First-principles data

TeS2 (C2) by TASK -> calculated largest spacing between adjacent energy levels near the Fermi level 1.799 eV, calculated HOMO-LUMO gap 1.799 eV
SrRuCuO₅ (C2/c), Va(Sr)[0], 32-site supercell by DFT-HSE06 -> density of states within about 0.4 eV of the Fermi energy 0.341 states/eV per atom
Zr3AlN2 (P63/mmc) by AM05 -> density of states within about 0.4 eV of the Fermi energy 0.451 states/eV per atom
Ba₃AuAg₃ (C2/m) by SevenNet-0 (machine-learned potential) -> average volume per atom 34.8 Å3/atom
FrRbK₂Br₃Cl (Pm) by DFT-r2SCAN -> mean nearest-neighbour (NN) distance of chlorine for a coordination number of 6 3.366 Å, mean nearest-neighbour (NN) distance of bromine for a coordination number of 6 3.437 Å
Li2MgCdBi2 (P-4m2), Ag substituting for Mg, 1 in 4 by DFT-r2SCAN -> substitution energy E_sub 1.26 eV
Y₆Pd₃In₂₂Sn₂ (P2), middle dopant pair by DFT-PBEsol -> density of states within about 0.4 eV of the Fermi energy 0.397 states/eV per atom, pairwise interaction energy ΔE_int (positive = repulsive) 0.246 eV
Sc₂AgGa₂ (C2/m), Ti(Sc) (next to 4 Ag and 6 Ga), 1/12 substitution by DFT-PBEsol -> density of states within about 0.4 eV of the Fermi energy 0.684 states/eV per atom
Ti₆PtIn (Pm3̄), Oᵢ[0], 32-atom cell, chemical potentials of the pure elements by SevenNet-l3i5 (machine-learned potential) -> formation energy E_f -3.93 eV
K₃LiIrO₄ (C2/c), Va(Li)[0], 36-site supercell by BEEF-vdW -> net μ_spin per cell 7 Bohr magnetons, largest on-site spin moment 1.325 Bohr magnetons
wolframite-type magnesium molybdate, Hf(Mo), 1/4 substitution by r2SCAN+rVV10 -> substitution energy E_sub 0.49 eV
C11b Ti₂Pd, Ru(Ti), 1/18 substitution by DFT-r2SCAN -> lattice constant a 3.100 Å, lattice parameter c 9.918 Å, average distance from the dopant site to its 14 nearest neighbors 2.953 Å, ΔV_atom/V_atom -0.494 %
Ti2SnN (R3m) by DFT-PBEsol -> C13 108.0 GPa, C33 281.6 GPa, C44 94.09 GPa, isotropic Poisson ratio (VRH) 0.278, longitudinal wave velocity of the polycrystalline aggregate 6.290 km s⁻¹, polycrystalline shear wave velocity 3.487 km s⁻¹
lautite (CuAsS) (Pnma), Sn(As), 1/16 substitution by HSE12s -> density of states within about 0.4 eV of the Fermi energy 0.108 states/eV per atom
Cs₂RbIn₉ (I4̄m2) by PET-MAD-S 1.6 (machine-learned potential) -> compression modulus 25 GPa
TaVO₅(100) surface (P4/n), 10.2 Å thick film by WC (remark: doubtful: the cell's symmetry or starting geometry may have kept it from a lower structure) -> electron affinity χ 5.76 eV